Simulation summary

Within GGA-PBEsol, Zr4CP4 (I4/mmm) is found to have a volume of 24 Å³ per atom.
Within GGA-PBEsol, BeTi (R-3m) is found to have a volume of 12 Å³ per atom.